Calculated properties

ruthenium aluminide (space group P4/mmm) / GGA-PBEsol / density of states within about 0.4 eV of the Fermi level 0.763 states/eV per atom
Ba2AgAuAs2 (space group P-6m2) / SevenNet-0 (machine-learned potential) / bulk modulus 45 GPa
full-Heusler Ba$_{2}$AuSb / GGA-PBEsol / volume 33.3 Å³ per atom
CsRbLi$_{3}$I$_{5}$ (space group Cm) / HSE / lowest optical phonon at the zone centre (negative if imaginary) 19.56 cm⁻¹
ordered AuCd$_{0.5}$Zn$_{0.5}$ (space group P4/mmm) / SOGGA / energy of formation -0.21 eV per atom
Zr$_{2}$TiFe$_{3}$ (space group R$\bar{3}$m) / GGA-PBEsol / transverse speed of sound in a polycrystal 2.757 km/s / elastic Debye temperature 376.8 K
SnPtO$_{4}$ (space group P2/m) / r²SCAN / energy of formation -1.24 eV per atom
rock-salt scandium monoselenide, biaxial ε$_{∥}$ = +1.5%, (110) plane / r²SCAN / density of states within about 0.2 eV of the Fermi level 0.618 states/eV per atom / mean Fermi velocity 6.459 10⁵ m/s / energy relative to the unstrained cell 4.566 meV/atom / mean in-plane stress, positive in tension 2.268 GPa
BaAu$_{2}$SiSe$_{4}$ (space group I222) / r²SCAN (remark: without LO-TO splitting) / top optical phonon 410 cm⁻¹
WTa$_{2}$Mo$_{6}$ (space group P$\bar{3}$1m) / LDA / volume 15.5 Å³ per atom
MgRh$_{2}$NiC (space group P4/mmm) / LDA / density of states within about 0.2 eV of the Fermi level 0.279 states/eV per atom
YTl$_{2}$BiSe$_{2}$S$_{2}$ (space group P2/m) / LDA (remark: doubtful: it includes the strain energy of another functional's geometry) / energy of formation -0.93 eV per atom
ordered GaP$_{0.875}$As$_{0.125}$ (space group P3m1) / r²SCAN / computed band gap 1.43 eV
HfSn$_{2}$O$_{6}$ (space group P$\bar{3}$1m), uniaxial ε_[0001] = +2.4%, ε$_{⊥}$ = 0 / r²SCAN / mean distance to the nearest neighbour 2.083 Å / shortest distance from Sn to its first shell of neighbours 2.077 Å / longest distance from Sn to its first shell of neighbours 2.077 Å
CaGe$_{3}$S$_{4}$ (space group Pm), biaxial ε$_{∥}$ = +1.2%, (010) plane / BEEF-vdW / energy relative to the unstrained cell 1.126 meV/atom / mean in-plane stress, positive in tension 0.725 GPa
chalcopyrite-type zinc tin phosphide / N12 / energy of formation -0.20 eV per atom [observed: formation enthalpy -86.6 kJ/mol]